Calculated properties

compound	case	method	remark	mean Bader charge of the Si bonded to it (before the kick) [e]
bare p(2×2) buckled-dimer (100) surface of silicon modified by adding 6.8 fluorine atoms per square nanometer	recoil ejection of F from the surface, kick along the outward normal to the F atom, which has 1 F-Si bond to the surface and is outermost, 1.18 nm² cell at 0 K	DFT (r2SCAN)	Bader's method divides the host's own bonds unreliably	0.82